Relaxed structures from a DFT study of In on Si's site next to Se on Si's site in Si (Fd-3m)

They can include metastable forms and reference structures, such as a clean host or a free molecule. Learned potentials proposed many of the starting structures, and made any amorphous part.

A periodic cell (InSeSi254, charge +1), relaxed in HSE06:
256
Lattice="-10.8781 10.8781 10.8781 10.8781 -10.8781 10.8781 10.8781 10.8781 -10.8781" pbc="T T T"
Si 9.518 9.52 -9.519
Si 10.885 8.167 -8.161
Si 8.159 10.876 -8.158
Si 9.534 6.816 -6.797
Si 6.8 9.519 -6.797
Si 5.441 5.446 -5.433
Si 10.879 5.44 -5.441
Si 8.163 8.16 -5.436
Si 13.596 8.157 -5.447
Si 8.157 13.596 -5.44
Si 4.08 4.108 -4.05
Si 9.523 4.084 -4.075
Si 6.801 6.805 -4.075
Si 12.239 6.8 -4.085
Si 4.078 9.518 -4.079
Si 9.519 9.524 -4.077
Si 6.781 12.239 -4.095
Si 5.441 2.725 -2.712
Si 10.879 2.718 -2.718
Si 8.158 5.44 -2.718
Si 13.588 5.42 -2.739
Si 2.719 5.458 -2.7
Si 5.437 8.161 -2.717
Si 10.879 8.151 -2.719
Si 2.721 10.878 -2.72
Si 8.132 10.879 -2.742
Si 5.437 13.6 -2.724
Si 2.718 16.295 -2.693
Si 4.08 1.362 -1.357
Si 1.361 4.077 -1.362
Si 6.801 4.083 -1.353
Si 12.239 4.074 -1.358
Si 17.685 4.068 -1.368
Si 9.514 6.803 -1.356
Si 14.984 6.759 -1.399
Si 1.363 9.517 -1.361
Si 6.794 9.521 -1.361
Si 4.078 12.239 -1.361
Si 9.477 12.243 -1.397
Si 6.792 14.961 -1.362
Si 4.077 17.676 -1.355
Si 1.357 20.395 -1.357
Si 9.534 1.361 -1.343
Si 4.079 6.81 -1.348
Si 1.358 14.941 -1.343
Si 13.538 8.062 -0.096
Si -0.001 0 0
Si 5.439 0.002 0.001
Si 10.886 -0.003 0.009
Si 16.309 -0.002 0.008
Si 2.719 2.72 0
Si 8.163 2.722 0.002
Si 13.596 2.711 -0.002
Si 19.04 2.714 0
Si 0.005 5.435 0
Si 5.437 5.441 0.003
Si 10.879 5.44 -0.008
Si 16.319 5.415 -0.002
Si 2.721 8.166 0.008
Si 8.153 8.161 0.003
Si 0.008 10.879 -0.002
Si 5.438 10.881 0
Si 10.819 10.895 -0.036
Si 2.722 13.59 0.009
Si 8.151 13.603 -0.002
Si -0.003 16.313 0.002
Si 2.717 19.036 0.001
Si 4.074 -1.355 1.358
Si 9.518 -1.36 1.361
Si 14.952 -1.361 1.364
Si 1.359 1.36 1.358
Si 6.8 1.361 1.36
Si 12.24 1.357 1.365
Si 17.678 1.356 1.359
Si -1.351 4.07 1.356
Si 4.078 4.079 1.36
Si 9.519 4.081 1.366
Si 14.957 4.064 1.359
Si 1.363 6.798 1.359
Si 6.794 6.798 1.362
Si 12.222 6.789 1.396
Si -1.345 9.518 1.359
Si 4.08 9.523 1.364
Si 9.509 9.521 1.363
Si 1.362 12.235 1.365
Si 6.796 12.24 1.358
Si -1.362 14.957 1.366
Si 4.079 14.957 1.361
Si 1.358 17.675 1.36
Si 5.431 -2.712 2.718
Si 10.877 -2.72 2.72
Si 16.317 -2.719 2.722
Si 2.717 0.002 2.717
Si 8.159 0 2.718
Si 13.595 -0.003 2.722
Si 0.004 2.715 2.721
Si 5.43 2.712 2.717
Si 10.877 2.717 2.72
Si 16.319 2.711 2.721
Si -2.701 5.42 2.729
Si 2.721 5.439 2.72
Si 8.132 5.417 2.721
Si 13.597 5.417 2.72
Si 10.819 8.122 2.737
Si 0.008 8.157 2.721
Si 5.438 8.158 2.722
Si -2.698 10.879 2.72
Si 2.722 10.88 2.722
Si 8.152 10.881 2.722
Si 0.002 13.599 2.72
Si 5.439 13.599 2.72
Si -2.698 16.343 2.721
Si 2.719 16.317 2.718
Si 14.958 -4.077 4.082
Si 1.362 -1.354 4.077
Si 6.8 -1.361 4.075
Si 12.237 -1.362 4.08
Si -1.362 1.36 4.078
Si 4.073 1.357 4.077
Si 9.516 1.358 4.08
Si 14.952 1.357 4.077
Si 1.359 4.081 4.078
Si 6.781 4.063 4.081
Si 12.228 4.072 4.089
Si 17.675 4.074 4.078
Si -1.355 6.8 4.078
Si 4.078 6.797 4.081
Si 9.477 6.761 4.085
Si 14.921 6.789 4.095
Si 1.362 9.524 4.077
Si 6.796 9.517 4.082
Si -4.07 9.554 4.095
Si -1.353 12.247 4.089
Si 4.081 12.238 4.08
Si -4.042 14.998 4.085
Si 1.361 14.959 4.08
Si 12.125 9.375 4.191
Si 8.162 -2.719 5.434
Si 13.597 -2.72 5.44
Si -0.001 0 5.437
Si 5.441 0.001 5.431
Si 10.882 0.002 5.435
Si 16.308 -0.003 5.431
Si 2.719 2.72 5.437
Si 8.157 2.718 5.438
Si 13.597 2.717 5.44
Si -5.432 5.44 5.438
Si 0.001 5.44 5.438
Si 5.437 5.434 5.442
Si 10.871 5.435 5.446
Si -2.721 8.151 5.438
Si 2.722 8.167 5.431
Si 8.151 8.156 5.445
Si 0.002 10.878 5.44
Si 5.439 10.878 5.44
Si -2.716 13.604 5.446
Si 2.717 13.593 5.435
Si 5.438 16.313 5.433
Si 13.58 8.122 5.498
Si -5.403 10.895 5.498
Si 10.845 10.861 5.472
Si 6.807 -4.088 6.788
Si 12.239 -4.082 6.797
Si 4.079 -1.36 6.784
Si 9.527 -1.364 6.79
Si 1.35 1.369 6.792
Si 6.797 1.358 6.794
Si 12.237 1.358 6.801
Si -1.365 4.084 6.794
Si 4.073 4.079 6.801
Si 9.513 4.074 6.803
Si 14.951 4.081 6.798
Si -4.084 6.803 6.803
Si 1.358 6.816 6.783
Si 6.792 6.796 6.803
Si 12.232 6.761 6.839
Si -6.802 9.521 6.808
Si -1.362 9.524 6.798
Si 4.079 9.52 6.799
Si 9.489 9.517 6.828
Si -4.042 12.243 6.839
Si 1.361 12.238 6.801
Si 6.801 12.236 6.797
Si 4.083 14.948 6.79
Si 5.441 -2.722 8.135
Si 2.719 0 8.137
Si 8.177 0.009 8.14
Si 2.718 5.465 8.136
Si 8.163 -5.444 8.154
Si 10.883 -2.719 8.155
Si -0.007 2.726 8.154
Si 5.446 2.719 8.159
Si 10.879 2.718 8.16
Si -2.721 5.44 8.159
Si 8.157 5.439 8.16
Si -5.442 8.161 8.164
Si -0.003 8.16 8.154
Si 5.436 8.16 8.161
Si 10.872 8.156 8.166
Si -8.162 10.881 8.165
Si -2.698 10.879 8.185
Si 2.719 10.876 8.158
Si 8.139 10.878 8.178
Si 5.438 13.592 8.155
Si 9.529 -4.088 9.51
Si 6.838 -1.387 9.479
Si 1.344 -1.324 9.509
Si 4.043 1.375 9.509
Si 9.523 1.358 9.52
Si 1.354 4.12 9.481
Si 6.794 4.083 9.522
Si -1.364 6.805 9.516
Si 4.077 6.803 9.518
Si 9.514 6.796 9.525
Si -4.079 9.521 9.523
Si 1.358 9.519 9.517
Si 6.787 9.518 9.53
Si 4.08 12.234 9.517
Si 5.535 0.059 10.782
Si 2.702 2.778 10.842
Si 8.182 -2.722 10.876
Si 8.157 2.719 10.871
Si -5.442 5.441 10.88
Si -0.006 5.446 10.876
Si 5.436 5.444 10.881
Si -2.722 8.161 10.88
Si 2.717 8.159 10.878
Si 8.156 8.16 10.881
Se 4.181 -1.462 12.136
Si 1.247 1.472 12.095
Si 6.838 -4.119 12.211
Si -1.389 4.108 12.237
Si 4.076 4.089 12.241
Si -4.091 6.81 12.238
Si 1.357 6.801 12.237
Si 6.799 6.803 12.24
Si 6.808 1.375 12.274
Si -0.033 2.752 13.581
Si 5.475 2.778 13.615
Si 2.716 5.446 13.601
Si -2.739 5.458 13.598
Si 5.535 -2.816 13.657
In 2.585 0.133 13.731
Si -1.353 1.354 14.952
Si -4.077 4.077 14.956
Si 1.365 4.072 14.952
Si -6.798 6.798 14.954
Si -1.358 6.796 14.956
Si 4.222 1.472 15.07
Si -2.715 2.715 16.313
Si 2.736 2.752 16.35
Si 0.004 5.434 16.313
Si 1.365 1.354 17.67
Si -1.355 4.074 17.672
Si 0.004 2.715 19.032
Si -1.358 1.358 20.394

A periodic cell (InSeSi254, net moment 1 μB), relaxed in HSE06:
256
Lattice="-10.8781 10.8781 10.8781 10.8781 -10.8781 10.8781 10.8781 10.8781 -10.8781" pbc="T T T"
Se 12.099 9.38 -6.66
Si 5.436 5.437 -5.438
Si 8.151 8.159 -5.44
Si 8.151 13.602 -5.437
Si 13.704 8.045 -5.326
Si 10.764 10.985 -5.326
Si 4.078 4.078 -4.076
Si 9.515 4.077 -4.077
Si 6.796 6.796 -4.077
Si 4.077 9.517 -4.079
Si 6.795 12.237 -4.081
Si 12.229 6.765 -4.046
Si 9.484 9.51 -4.046
Si 5.432 2.714 -2.711
Si 10.876 2.717 -2.717
Si 8.156 5.437 -2.718
Si 13.603 5.421 -2.701
Si 5.436 8.157 -2.717
Si 10.878 8.159 -2.713
Si 2.719 10.878 -2.721
Si 8.139 10.884 -2.701
Si 5.438 13.595 -2.723
Si 9.514 1.36 -1.358
Si 14.955 1.36 -1.362
Si 6.794 4.076 -1.356
Si 4.078 6.795 -1.358
Si 9.515 6.796 -1.357
Si 1.361 9.518 -1.36
Si 4.079 12.236 -1.362
Si 4.082 17.639 -1.399
Si 4.071 1.352 -1.348
Si 12.235 4.069 -1.349
Si 6.787 9.516 -1.349
Si 2.735 18.997 -0.055
Si 10.876 0.001 -0.001
Si 16.313 0.001 -0.002
Si 2.697 2.741 -0.022
Si 8.149 2.714 0.006
Si 13.597 2.714 0.006
Si 5.432 5.431 0.006
Si 10.876 5.437 0.002
Si 2.719 8.158 -0.001
Si 8.156 8.157 0.002
Si 0.009 10.877 0.009
Si 5.433 10.878 0.006
Si 2.72 13.595 -0.002
Si 20.379 -1.333 1.334
Si 1.22 1.456 1.263
Si 1.386 17.66 1.334
Si 14.956 -1.354 1.363
Si 6.786 1.352 1.367
Si 12.235 1.358 1.362
Si 17.67 1.367 1.352
Si 4.071 4.068 1.367
Si 9.514 4.078 1.36
Si 14.955 4.081 1.359
Si 1.358 6.8 1.358
Si 6.797 6.795 1.36
Si 12.236 6.799 1.361
Si -1.358 9.519 1.362
Si 4.077 9.516 1.362
Si 9.518 9.517 1.361
Si 1.365 12.237 1.363
Si 6.8 12.236 1.359
Si -1.359 14.955 1.361
Si 4.086 14.951 1.352
In 2.799 0.081 2.639
Si -0.114 18.924 2.613
Si 10.877 -2.718 2.719
Si 16.313 -2.719 2.72
Si 8.161 0.001 2.718
Si 13.595 0.001 2.719
Si 19.023 0.005 2.715
Si 5.46 2.741 2.741
Si 10.876 2.721 2.719
Si 16.313 2.722 2.718
Si -0.041 2.774 2.703
Si 2.72 5.442 2.718
Si 13.596 5.44 2.719
Si 8.173 5.454 2.721
Si 0.001 8.159 2.719
Si 5.439 8.158 2.719
Si 10.883 8.164 2.72
Si -2.719 10.878 2.72
Si 2.719 10.876 2.719
Si 8.159 10.878 2.719
Si -0.001 13.594 2.72
Si 5.441 13.595 2.718
Si 2.723 16.305 2.715
Si 9.52 -4.08 4.078
Si 14.956 -4.079 4.081
Si 6.802 -1.358 4.077
Si 12.236 -1.357 4.077
Si 17.671 -1.358 4.078
Si -1.377 1.386 4.052
Si 9.518 1.362 4.08
Si 14.956 1.357 4.074
Si 1.361 4.084 4.077
Si 6.821 4.102 4.081
Si 12.237 4.079 4.077
Si -1.361 6.801 4.078
Si 4.081 6.8 4.08
Si 9.527 6.808 4.079
Si -4.08 9.52 4.08
Si 1.362 9.517 4.077
Si 6.798 9.518 4.077
Si -1.361 12.237 4.081
Si 4.075 12.237 4.074
Si 1.36 14.952 4.078
Si -1.394 17.643 4.087
Si 4.175 1.456 4.219
Si 10.879 -5.437 5.437
Si 8.16 -2.718 5.437
Si 13.596 -2.714 5.433
Si 10.877 0 5.438
Si 16.313 0 5.439
Si 8.164 2.725 5.443
Si 13.595 2.711 5.429
Si 0.001 5.441 5.437
Si 5.443 5.445 5.443
Si 10.88 5.441 5.438
Si 16.313 5.441 5.436
Si -2.718 8.16 5.437
Si 2.719 8.159 5.438
Si 8.16 8.161 5.438
Si -5.439 10.879 5.44
Si 0.005 10.877 5.433
Si 5.43 10.877 5.429
Si -2.723 13.595 5.44
Si 2.719 13.594 5.439
Si 8.159 13.594 5.437
Si 0 16.311 5.438
Si 5.443 16.31 5.441
Si 5.493 0.017 5.479
Si 2.735 2.774 5.479
Si 9.516 -6.796 6.793
Si 6.797 -4.076 6.795
Si 12.237 -4.07 6.789
Si 9.52 -1.358 6.8
Si 4.104 -1.333 6.816
Si 1.386 1.385 6.815
Si 6.837 1.364 6.837
Si 12.238 1.357 6.796
Si -1.357 4.078 6.795
Si 4.082 4.119 6.836
Si 9.523 4.083 6.801
Si 14.957 4.064 6.782
Si -4.077 6.797 6.793
Si 1.36 6.801 6.8
Si 6.801 6.804 6.801
Si 12.239 6.798 6.797
Si -6.798 9.517 6.798
Si -1.351 9.518 6.789
Si 4.076 9.519 6.796
Si 9.517 9.52 6.797
Si -4.081 12.238 6.803
Si 1.357 12.237 6.799
Si 6.783 12.239 6.782
Si 4.077 14.955 6.797
Si 13.595 -5.424 8.144
Si 13.597 5.415 8.133
Si -2.705 10.877 8.144
Si 8.133 10.878 8.133
Si 10.873 -8.154 8.152
Si 8.156 -5.436 8.156
Si 5.443 -2.721 8.165
Si 10.878 -2.717 8.156
Si 2.723 0.005 8.171
Si 8.183 0 8.183
Si -0.002 2.724 8.165
Si 5.445 2.726 8.164
Si 10.88 2.716 8.157
Si -2.717 5.438 8.156
Si 8.161 5.442 8.16
Si 2.719 5.465 8.183
Si -5.435 8.155 8.152
Si 0.002 8.16 8.156
Si 5.435 8.161 8.157
Si 10.879 8.16 8.157
Si 2.718 10.878 8.158
Si 5.436 13.597 8.155
Si 6.792 -6.794 9.514
Si 12.236 -6.776 9.496
Si 4.077 -4.077 9.521
Si 9.516 -4.074 9.515
Si 1.36 -1.358 9.524
Si 6.804 -1.356 9.525
Si -1.359 1.358 9.521
Si 4.086 1.367 9.525
Si 9.534 1.36 9.534
Si -4.075 4.073 9.514
Si 1.362 4.086 9.525
Si 6.803 4.084 9.524
Si 12.24 4.073 9.512
Si -1.355 6.797 9.515
Si 4.079 6.816 9.534
Si 9.521 6.802 9.52
Si -4.058 9.517 9.496
Si 1.359 9.52 9.518
Si 6.791 9.522 9.512
Si 9.48 12.242 9.479
Si 10.837 10.895 10.823
Si 8.152 -8.152 10.872
Si 5.436 -5.436 10.879
Si 10.873 -5.433 10.873
Si 2.719 -2.719 10.882
Si 8.159 -2.717 10.882
Si -0.001 0 10.882
Si 5.441 0.001 10.881
Si -2.717 2.717 10.879
Si 2.72 2.722 10.881
Si 8.161 2.719 10.88
Si -5.434 5.434 10.872
Si 0.002 5.44 10.882
Si 5.438 5.442 10.88
Si 10.876 5.432 10.874
Si -2.714 8.155 10.873
Si 2.717 8.169 10.887
Si 8.151 8.157 10.874
Si -5.418 10.857 10.856
Si -6.703 9.379 12.141
Si 9.48 -6.76 12.234
Si 6.783 -4.062 12.237
Si 4.075 -1.354 12.239
Si 1.365 1.357 12.239
Si 6.8 1.36 12.24
Si -1.344 4.064 12.237
Si 4.079 4.081 12.24
Si -4.041 6.761 12.234
Si 1.36 6.801 12.241
Si 6.795 6.801 12.239
Si -1.36 9.517 12.236
Si 8.133 -5.413 13.598
Si 5.43 -2.71 13.599
Si 2.719 0.001 13.6
Si 0.009 2.711 13.599
Si 5.433 2.714 13.597
Si -2.695 5.414 13.598
Si 2.719 5.44 13.598
Si 8.139 5.421 13.592
Si -5.385 8.119 13.581
Si -6.774 6.782 14.931
Si 6.791 -6.792 14.954
Si 4.076 -4.077 14.957
Si 1.362 -1.357 14.959
Si -1.358 1.357 14.957
Si 4.077 1.358 14.96
Si -4.074 4.073 14.954
Si 1.361 4.079 14.958
Si 6.787 4.069 14.96
Si 2.719 -2.718 16.317
Si 0.001 0 16.317
Si 2.72 2.721 16.318
Si 1.358 1.362 17.676
Si 2.72 0.001 19.033
Si 1.361 -1.358 20.392

A periodic cell (InSeSi254, charge +1), relaxed in DD-r2SCAN (8.5% exact exchange):
256
Lattice="-10.8755 10.8755 10.8755 10.8755 -10.8755 10.8755 10.8755 10.8755 -10.8755" pbc="T T T"
Si 9.516 9.517 -9.517
Si 10.882 8.165 -8.159
Si 8.156 10.873 -8.156
Si 9.531 6.813 -6.796
Si 6.798 9.516 -6.796
Si 9.514 12.235 -6.799
Si 5.44 5.445 -5.432
Si 10.876 5.439 -5.44
Si 8.16 8.158 -5.435
Si 13.593 8.154 -5.445
Si 8.155 13.592 -5.439
Si 9.521 4.082 -4.074
Si 6.799 6.803 -4.075
Si 12.236 6.798 -4.084
Si 4.076 9.515 -4.078
Si 9.516 9.522 -4.076
Si 6.78 12.236 -4.094
Si 4.079 4.106 -4.05
Si 5.44 2.724 -2.711
Si 10.876 2.717 -2.718
Si 8.155 5.439 -2.718
Si 13.584 5.418 -2.738
Si 2.718 5.456 -2.7
Si 10.875 8.148 -2.719
Si 5.435 8.159 -2.716
Si 2.72 10.876 -2.719
Si 8.13 10.876 -2.741
Si 5.435 13.597 -2.723
Si 2.717 16.291 -2.693
Si 4.079 1.362 -1.357
Si 1.36 4.076 -1.362
Si 6.799 4.082 -1.353
Si 12.236 4.072 -1.358
Si 17.68 4.067 -1.368
Si 9.511 6.801 -1.356
Si 14.979 6.758 -1.398
Si 1.363 9.515 -1.36
Si 6.792 9.518 -1.36
Si 4.077 12.236 -1.361
Si 9.476 12.24 -1.396
Si 6.79 14.957 -1.361
Si 4.075 17.671 -1.355
Si 1.356 20.39 -1.357
Si 9.531 1.36 -1.343
Si 4.078 6.808 -1.348
Si 1.357 14.938 -1.343
Si 13.533 8.059 -0.097
Si -0.002 0 0
Si 5.437 0.002 0.001
Si 10.882 -0.003 0.009
Si 16.305 -0.002 0.008
Si 2.718 2.719 0
Si 8.16 2.721 0.002
Si 13.593 2.711 -0.002
Si 19.035 2.713 0
Si 0.005 5.434 0
Si 5.435 5.44 0.002
Si 10.875 5.437 -0.008
Si 16.315 5.414 -0.002
Si 2.72 8.164 0.008
Si 8.151 8.159 0.003
Si 0.007 10.876 -0.002
Si 5.436 10.877 0
Si 10.817 10.892 -0.035
Si 2.721 13.586 0.009
Si 8.149 13.599 -0.002
Si -0.003 16.308 0.002
Si 2.716 19.032 0.001
Si 4.073 -1.355 1.358
Si 9.516 -1.36 1.361
Si 14.949 -1.361 1.364
Si 1.359 1.359 1.357
Si 6.798 1.36 1.36
Si 12.237 1.356 1.365
Si 17.673 1.355 1.359
Si -1.351 4.069 1.355
Si 4.076 4.078 1.359
Si 9.515 4.08 1.366
Si 14.954 4.063 1.359
Si 1.363 6.796 1.359
Si 6.792 6.796 1.362
Si 12.219 6.787 1.394
Si -1.345 9.515 1.359
Si 4.079 9.52 1.364
Si 9.506 9.519 1.362
Si 1.362 12.232 1.365
Si 6.794 12.237 1.358
Si -1.362 14.953 1.366
Si 4.078 14.953 1.361
Si 1.357 17.671 1.36
Si 5.429 -2.712 2.717
Si 10.874 -2.719 2.719
Si 16.313 -2.719 2.721
Si 2.716 0.002 2.717
Si 8.156 0 2.717
Si 13.591 -0.003 2.721
Si 0.003 2.714 2.721
Si 5.429 2.711 2.717
Si 10.874 2.716 2.719
Si 16.314 2.711 2.72
Si -2.701 5.418 2.729
Si 2.72 5.437 2.719
Si 8.13 5.416 2.72
Si 13.593 5.416 2.719
Si 10.817 8.121 2.735
Si 0.007 8.154 2.72
Si 5.436 8.156 2.721
Si -2.698 10.876 2.719
Si 2.721 10.877 2.721
Si 8.149 10.878 2.722
Si 0.002 13.595 2.719
Si 5.437 13.595 2.719
Si -2.698 16.339 2.72
Si 2.718 16.312 2.717
Si 14.955 -4.077 4.081
Si 1.361 -1.355 4.076
Si 6.798 -1.361 4.074
Si 12.234 -1.362 4.079
Si 4.072 1.357 4.076
Si 9.514 1.357 4.079
Si 14.948 1.356 4.076
Si 1.359 4.079 4.077
Si 6.78 4.062 4.08
Si 12.225 4.071 4.087
Si 17.671 4.072 4.077
Si -1.354 6.798 4.077
Si 4.077 6.796 4.08
Si 9.476 6.76 4.083
Si 14.918 6.787 4.094
Si 1.361 9.521 4.076
Si 6.794 9.514 4.081
Si -4.069 9.55 4.094
Si -1.353 12.243 4.087
Si 4.08 12.235 4.079
Si -4.042 14.993 4.083
Si 1.36 14.955 4.079
Si 12.124 9.374 4.189
Si 8.159 -2.719 5.432
Si 13.593 -2.719 5.439
Si -0.002 0 5.435
Si 5.439 0.001 5.43
Si 10.879 0.001 5.434
Si 16.304 -0.003 5.43
Si 2.718 2.719 5.435
Si 8.155 2.718 5.436
Si 13.594 2.716 5.439
Si -5.431 5.437 5.438
Si 0.001 5.439 5.437
Si 5.435 5.433 5.441
Si 10.868 5.433 5.444
Si -2.719 8.148 5.438
Si 2.721 8.165 5.43
Si 8.148 8.154 5.443
Si 0.002 10.875 5.439
Si 5.437 10.875 5.439
Si -2.715 13.601 5.445
Si 2.716 13.59 5.434
Si 5.437 16.309 5.432
Si 13.577 8.121 5.495
Si -5.403 10.891 5.495
Si 10.843 10.858 5.469
Si 6.805 -4.087 6.787
Si 12.236 -4.081 6.795
Si 4.078 -1.36 6.783
Si 9.525 -1.364 6.788
Si 1.35 1.368 6.79
Si 6.795 1.358 6.792
Si 12.234 1.357 6.799
Si -1.365 4.082 6.792
Si 4.071 4.078 6.799
Si 9.511 4.072 6.802
Si 14.947 4.08 6.797
Si -4.083 6.801 6.802
Si 1.358 6.813 6.782
Si 6.79 6.795 6.801
Si 12.229 6.76 6.837
Si -6.801 9.518 6.807
Si -1.362 9.522 6.797
Si 4.078 9.517 6.797
Si 9.487 9.514 6.826
Si -4.042 12.24 6.837
Si 1.36 12.235 6.799
Si 6.799 12.233 6.795
Si 4.082 14.944 6.788
Si 5.439 -2.722 8.133
Si 2.718 0 8.135
Si 8.175 0.009 8.138
Si 2.717 5.463 8.135
Si 8.161 -5.443 8.152
Si 10.88 -2.719 8.153
Si -0.007 2.725 8.152
Si 5.445 2.718 8.157
Si 10.877 2.718 8.158
Si -2.721 5.439 8.157
Si 8.155 5.438 8.158
Si -5.441 8.159 8.162
Si -0.003 8.158 8.152
Si 5.435 8.158 8.159
Si 10.869 8.154 8.164
Si -8.16 10.878 8.163
Si -2.698 10.877 8.183
Si 2.718 10.873 8.156
Si 8.137 10.875 8.175
Si 5.437 13.588 8.153
Si 9.526 -4.087 9.508
Si 6.835 -1.386 9.477
Si 1.344 -1.325 9.507
Si 4.043 1.374 9.507
Si 9.521 1.358 9.517
Si 1.354 4.118 9.479
Si 6.793 4.082 9.52
Si -1.364 6.803 9.514
Si 4.075 6.801 9.515
Si 9.512 6.795 9.522
Si -4.078 9.518 9.52
Si 1.357 9.516 9.515
Si 6.785 9.515 9.528
Si 4.078 12.231 9.515
Si 5.534 0.06 10.779
Si 2.702 2.776 10.84
Si 8.179 -2.722 10.873
Si 8.156 2.718 10.868
Si -5.441 5.44 10.877
Si -0.006 5.445 10.873
Si 5.434 5.443 10.878
Si -2.722 8.159 10.877
Si 2.716 8.157 10.876
Si 8.154 8.158 10.878
Se 4.177 -1.459 12.136
Si 1.248 1.47 12.093
Si 6.835 -4.118 12.209
Si -1.389 4.106 12.234
Si 4.075 4.087 12.238
Si -4.091 6.808 12.235
Si 1.356 6.799 12.234
Si 6.798 6.801 12.237
Si 6.806 1.374 12.27
Si -0.032 2.75 13.578
Si 5.473 2.776 13.611
Si 2.716 5.444 13.597
Si -2.738 5.456 13.594
Si 5.535 -2.817 13.655
In 2.582 0.136 13.73
Si -1.353 1.353 14.948
Si 1.365 4.071 14.948
Si -6.797 6.796 14.95
Si -4.077 4.076 14.952
Si -1.358 6.794 14.952
Si 4.219 1.47 15.065
Si -2.714 2.714 16.309
Si 2.735 2.75 16.345
Si 0.004 5.432 16.309
Si 1.364 1.353 17.666
Si -1.355 4.072 17.667
Si 0.004 2.714 19.027
Si -1.358 1.357 20.389
